Relaxed structures from a DFT study of In on Hf's site next to interstitial Cu in HfO2 (P21/c)

They can include metastable forms, forms that only their symmetry keeps from distorting, and reference structures, such as a clean host or a free molecule. Many lattices were held, and may come from another functional. Learned potentials proposed many of the starting structures, and made any amorphous part.

A supercell with the defect (1 Cu, 47 Hf, 1 In and 96 O atoms, charge -1, net moment 1 μB), relaxed in HSE06:
145
Lattice="-4.2489 10.3633 -5.2169 4.2489 10.3633 5.2169 11.0918 -5.1816 -5.2374" pbc="T T T"
In 7.569 5.34 -8.851
O 6.06 6.554 -7.896
O 6.538 3.775 -7.681
O 6.666 9.033 -7.739
O 8.482 0.887 -7.06
O 3.333 6.007 -7.038
O 8.477 6.062 -6.973
O 8.469 11.242 -7.045
Hf 5.088 10.13 -6.764
Hf 5.05 4.96 -6.736
Hf 7.293 2.364 -6.31
Hf 2.192 7.545 -6.334
Hf 7.297 7.549 -6.313
O -1.155 8.522 -6.128
O 3.946 8.597 -6.064
O 9.006 -1.701 -6.043
O 3.887 3.448 -6.02
O 8.978 3.477 -5.954
O 9.017 8.655 -6.038
O 10.797 -3.882 -5.406
O 5.736 1.253 -5.359
O 10.839 1.268 -5.358
O 10.833 11.606 -5.355
O 0.694 11.687 -5.374
O 0.641 6.409 -5.349
O 5.738 6.422 -5.319
O 10.85 6.438 -5.346
O 5.73 11.612 -5.347
O 1.253 9.049 -5.178
O 6.198 3.918 -5.094
O 6.214 9.107 -5.117
Cu -1.091 10.596 -4.486
O 8.04 1.707 -4.421
O 2.95 6.875 -4.439
O 8.035 6.918 -4.407
O 2.943 12.081 -4.429
O 8.028 12.077 -4.436
O -2.219 12.196 -4.39
Hf 9.768 -2.381 -4.158
Hf -0.443 8.004 -4.199
Hf 4.643 7.981 -4.157
Hf 9.761 7.99 -4.159
Hf 9.741 13.158 -4.157
Hf 4.643 2.801 -4.143
Hf 9.749 2.807 -4.134
Hf 4.644 13.162 -4.147
Hf -0.45 13.259 -4.143
Hf 6.875 0.2 -3.718
Hf 11.971 0.228 -3.719
Hf 1.753 5.399 -3.707
Hf 6.864 5.399 -3.7
Hf 11.979 5.4 -3.713
Hf 1.73 10.56 -3.728
Hf 6.86 10.572 -3.707
Hf 11.989 10.585 -3.73
Hf 6.867 15.758 -3.712
O 8.602 -0.867 -3.437
O 3.47 4.304 -3.416
O 8.578 4.311 -3.406
O 3.47 9.483 -3.431
O 8.584 9.495 -3.434
O 3.475 14.677 -3.436
O 8.572 14.675 -3.438
O -1.774 9.249 -3.221
O 5.325 1.329 -2.755
O 10.415 11.666 -2.757
O 10.413 1.331 -2.737
O 0.201 6.525 -2.737
O 5.303 6.519 -2.729
O 10.41 6.513 -2.744
O 0.162 11.716 -2.742
O 5.3 11.689 -2.735
O 5.287 16.869 -2.746
O 5.814 -1.361 -2.558
O 0.665 3.848 -2.502
O 5.776 3.848 -2.503
O 10.888 3.846 -2.513
O 0.668 9.046 -2.502
O 5.776 9.028 -2.51
O 10.894 9.017 -2.529
O 0.664 14.22 -2.506
O 5.772 14.196 -2.508
O 7.619 0.85 -1.823
O 2.503 0.873 -1.813
O 7.601 6.046 -1.806
O 2.501 6.064 -1.823
O 12.716 6.054 -1.836
O 2.481 11.231 -1.835
O 7.608 11.229 -1.824
O 2.477 16.37 -1.819
Hf 4.251 -0.23 -1.558
Hf 4.2 10.147 -1.551
Hf 9.332 10.145 -1.559
Hf -0.9 4.972 -1.536
Hf 4.218 4.976 -1.542
Hf 9.33 4.974 -1.539
Hf -0.931 10.118 -1.485
Hf -0.904 15.339 -1.523
Hf 4.212 15.321 -1.542
Hf 1.308 2.379 -1.093
Hf 6.47 2.376 -1.116
Hf 11.539 2.375 -1.1
Hf 1.314 7.56 -1.102
Hf 6.431 7.563 -1.096
Hf 11.552 7.561 -1.106
Hf 1.318 12.732 -1.096
Hf 6.427 12.727 -1.092
Hf 1.319 17.911 -1.097
O 3.04 3.484 -0.81
O 8.174 3.459 -0.816
O 13.239 3.467 -0.827
O 8.155 8.638 -0.829
O 3.029 8.651 -0.812
O 3.041 13.808 -0.818
O 9.981 6.443 -0.136
O 4.861 6.456 -0.124
O 4.863 11.611 -0.129
O 0.23 3.946 0.102
O 10.46 3.927 0.097
O 5.36 3.963 0.095
O 0.221 9.105 0.116
O 5.342 9.109 0.096
O 10.463 9.111 0.071
O 0.241 14.285 0.102
O 5.343 14.274 0.106
O 0.191 19.434 0.074
O 2.054 6.914 0.789
O 7.173 6.915 0.791
O 12.277 6.913 0.784
O 2.066 12.075 0.786
O 7.173 12.076 0.79
O 2.079 17.229 0.753
Hf 3.778 7.994 1.07
Hf 8.902 7.99 1.058
Hf 3.782 13.164 1.072
Hf 6.013 5.413 1.515
Hf 6.005 10.572 1.518
O 2.622 4.368 1.794
O 2.602 9.494 1.801
O 7.728 9.496 1.774
O 2.608 14.664 1.803
O 4.437 6.529 2.488
O 4.443 11.698 2.477
O 4.916 9.035 2.704
Hf 3.348 10.146 3.691
